Calculated properties

With r2SCAN with HSE06 band edges, we obtain for VCoSi on an AlAs(001) substrate (remark: this method failed its lab check) an n-type Schottky barrier of 1.07 eV and a p-type Schottky barrier of 0.92 eV.
With r2SCAN+rVV10 with HSE06 band edges, we obtain for tetragonal YSi2(103) on a monoclinic Y2SiO5(11-1) substrate (remark: this method failed a lab check: a barrier's change between two metals on one substrate) an n-type Schottky barrier of 2.22 eV and a p-type Schottky barrier of 4.34 eV.
Calculations on CsCl-type PrHg(110) on an orthorhombic CaSc2O4(100) substrate with r2SCAN+rVV10 with HSE06 band edges (remark: this method failed a lab check: a barrier's change between two metals on one substrate; 4f levels left out) yield an n-type Schottky barrier of 0.90 eV and a p-type Schottky barrier of 4.30 eV.
Calculations on Hf5Ga3 on a 3C-SiC(110) substrate with r2SCAN with HSE06 band edges (remark: this method failed its lab check) yield an n-type Schottky barrier of 0.42 eV and a p-type Schottky barrier of 1.80 eV.
With r2SCAN with HSE06 band edges, we obtain for Ru2B3 on a diamond(111) substrate (remark: this method failed its lab check) an n-type Schottky barrier of 4.54 eV and a p-type Schottky barrier of 0.75 eV.
With r2SCAN with HSE06 band edges, we obtain for YS on an InAs(110) substrate (remark: this method failed its lab check) an n-type Schottky barrier of -0.32 eV and a p-type Schottky barrier of 0.57 eV.
Calculations on interstitial H at the Y3Si5(0001)/Si(111) interface (1.3×10¹⁴ per cm²) with HSE06 (remark: an idealized interface; the same calculation in r2SCAN failed its lab check) yield an n-type Schottky barrier height of 0.18 eV and a p-type Schottky barrier height of 0.97 eV.
With r2SCAN with HSE06 band edges, we obtain for V3Pd on InAlP2(110) (remark: this method failed its lab check) an n-type Schottky barrier of 0.93 eV and a p-type Schottky barrier of 1.30 eV.
With r2SCAN with hybrid band edges, we obtain for the Zn0.9Y0.1O1.05–4H-SiC interface (remark: a learned potential made the glass; this method failed a lab check: barrier for electrons) a conduction band offset (CBO, the insulator minus the semiconductor) of -1.735 eV.
With r2SCAN with hybrid band edges, we obtain for the P0.6Ho0.4O2.1–GaN interface (remark: a learned potential made the glass; this method failed a lab check: barrier for electrons; 4f levels left out) a conduction band offset (CBO, the insulator minus the semiconductor) of 3.746 eV.
Calculations on Ga on an O-terminated diamond(111) substrate with r2SCAN with HSE06 band edges (remark: this method failed its lab check) yield an n-type Schottky barrier of 3.97 eV and a p-type Schottky barrier of 1.33 eV.
With r2SCAN+rVV10 with HSE06 band edges, we obtain for the V(110)–SrO-terminated SrTiO3(001) interface an n-type Schottky barrier of 0.04 eV.